DFT results

1. In2AlGaS4 [Cm, #8], -0.5% (010) biaxial strain: DFT-HSE06 calculated band-gap energy 1.49 eV
2. CdHgZn2Te4 [I-4, #82]: DFT-r2SCAN calculated band-gap energy 0.93 eV
3. AgZnIn2 [Amm2]: PET-OMat-S (machine-learned potential) cell volume per atom 21.9 A^3/atom
4. TiCuAl6 [Fm-3m, #225]: EAM (force field) B0 81 GPa